Q: What does HSE06 give for monoclinic basic lead chromate (Pb₂CrO₅) in No. 12?
A: The calculated minimum vertical gap between the valence and conduction bands is 2.86 eV.